First-principles data

* orthorhombic ordered GaP₀.₈Sb₀.₂ (Imm2): DD-r2SCANH calculated E_g^dir 1.562 eV
* Y2CuAgC (P4/mmm): rSCAN density of states within about 0.4 eV of the Fermi energy 0.638 states/eV per atom
* triclinic Na₂HgBr₂I₂ (P1): r2SCAN cell volume per atom 40 Å³ per atom
* rhombohedral CNH₆F (R3m), +1.5% biaxial strain in the (0001) plane: HSE06+D3 a-axis lattice constant 4.433 Å, calculated density 1.141 g/cm^3, mean distance to the closest neighbouring atom 1.128 Å, minimum first-shell distance around F 1.613 Å, longest F–neighbour distance in the first coordination sphere 1.613 Å, strain perpendicular to the (0001) plane -1.847 %